Ba3AlSb3 (Cmce): calculated and measured properties

Density. Calculations give 4.87 g/cm³ with r2SCAN and 4.96 g/cm³ with r²SCAN+rVV10. Measurements give 4.998 g/cm³ (orthorhombic, calculated from the unit cell, X-ray diffraction).